First-principles data

| Formula | Space group | Theory | Result |
|---|---|---|---|
| Ca₃CrTa₃N₈ | R3̄m | r2SCAN | G 133 GPa; modulus of elasticity 322 GPa; Poisson ratio 0.21; ρ 7.36 g/cm³; bulk modulus −V(∂P/∂V) 184 GPa; AU 0.30 |
| Rb₂IrBr₂Cl₄ | I4/mmm | r2SCAN+rVV10 | lightness (L*) 38; a* value 2; CIE b* -6; colour coordinate C* (CIELAB) 6 |
| ScPt3Ga2 | P63/mmc | r2SCAN | average QTAIM charge of Sc 1.74 e; average QTAIM charge of Pt -1.05 e; average QTAIM charge of Ga 0.70 e |
| Sc₃Zn₂Al₂ | C2/m | r2SCAN | Sc 3d orbital occupancy per atom 2.1; centre of gravity of the occupied Sc 3d states with respect to the Fermi energy -1.75 eV; Zn 3d orbital occupancy per atom 9.9; centre of gravity of the occupied Zn 3d states with respect to the Fermi energy -7.75 eV; Al 3p orbital occupancy per atom 2.8; centre of gravity of the occupied Al 3p states with respect to the Fermi energy -2.57 eV |
| La₆Cu₆O₁₇ | P312 | r2SCAN | bulk modulus 129 GPa |
| rhombohedral lanthanum gallate | - | r2SCAN | energy offset between the first and second valence bands 0.16 eV |
| AgNi(O2)2 | P-1 | r2SCAN+U | Ag 4d projected DOS at the Fermi level (states/eV per Ag atom) 0.54; Ni 3d projected DOS at the Fermi level (states/eV per Ni atom) 0.081; O 2p projected DOS at the Fermi level (states/eV per O atom) 0.26 |
| Sr₂Cu₃O₄Br₂ | I4/mmm | r2SCAN | dE_g/dP 25.9 meV/GPa; computed dE_g/d ln V -1.16 eV; computed V(∂Eg^dir/∂V) -0.69 eV; d ln M/d ln V 0.01; bulk modulus −V(∂P/∂V) 44.7 GPa |
| Y₂CuZn₂ | C2/m | r2SCAN | Y 4d orbital occupancy per atom 2.4; centre of gravity of the occupied Y 4d states with respect to the Fermi energy -1.73 eV; Cu 3d orbital occupancy per atom 9.7; centre of gravity of the occupied Cu 3d states with respect to the Fermi energy -3.19 eV; Zn 3d orbital occupancy per atom 9.9; centre of gravity of the occupied Zn 3d states with respect to the Fermi energy -7.29 eV |
| YbBi₂S₄ | Pnma | r2SCAN | average QTAIM charge of Yb 1.62 e; average QTAIM charge of Bi 1.32 e; average QTAIM charge of S -1.07 e |
| Ti4MoCu | P4/mmm | r2SCAN | average QTAIM charge of Ti 0.70 e; average QTAIM charge of Mo -1.40 e; average QTAIM charge of Cu -1.38 e |
| Ba₅LaO₆ | C2/m | r2SCAN | lightness (L*) 26; a* value -5; CIE b* -15; colour coordinate C* (CIELAB) 15 |
| Li₄CrReO₆ | C2 | r2SCAN+U | cell volume per atom 8.9 Å3/atom |
| NiRh₂Sn₆ | P2₁/c | r2SCAN | density of states at the Fermi level 0.36 per eV per atom |
| Ni2PdZn3 | P4/mmm | r2SCAN | imaginary part of the interband dielectric function at 3 eV 8.6; imaginary part of the interband dielectric function at 5 eV 6.8 |
| Cu₂FeInSe₄ | I4̄2m | HSE06 | computed smallest direct gap 1.22 eV |